Calculated properties

Within PBEsol, BaMgAg2Al2 (P-3m1) is found to have an E_form of -0.2 eV/atom. ZrF4 (Fddd) (on the lattice of PtF4) was studied in HSE06, where its computed electronic band gap equals 7.8 eV. TiCrN2 (C2/m) was studied in r²SCAN+rVV10, where its total magnetic moment per atom equals 0.5 μB/atom. Within PBEsol, YZnSbO (R-3m) is found to have a lowest zone-centre optic mode frequency (negative when imaginary) of 45.75 cm^-1. Within r²SCAN+D3(BJ), TiSnS4 (P3m1) (-1% biaxial strain in the (0001) plane) is found to have an atomic volume of 21 A^3/atom. Within r²SCAN+D3(BJ), tetradymite-type Bi2Te2Se (R-3m) (-3% uniaxial strain along [1-100]) is found to have a strain energy per atom of 5.444 meV atom⁻¹ and a uniaxial normal stress (compression negative) of -1.735 GPa. Within PBEsol, Cr2P2O7 (C2/m) (remark: not the ground state) is found to have an E_form of -1.9 eV/atom. Within PBEsol, NaGdSe2 (R-3m) (-2.4% biaxial strain in the (0001) plane, other dimensions held) is found to have a lowest zone-centre optic mode frequency (negative when imaginary) of 116.8 cm^-1. YPt2Cu (I4/mmm) was studied in r2SCAN, where its E_form equals -0.8 eV/atom. TiVCo2Sb2 (P-4m2) was studied in PET-OMat-S (machine-learned potential), where its lowest zone-centre optic mode frequency (negative when imaginary) equals 92.08 cm^-1. Ba4AsSe2Br (P2/m) was studied in GLLB-SC (remark: doubtful), where its effective mass of electrons equals 0.43 m_0. Within SOGGA, MgV2Se4 (C2/m) is found to have a density of states N(E) averaged over approximately EF ± 0.2 eV of 0.470 states/eV per atom.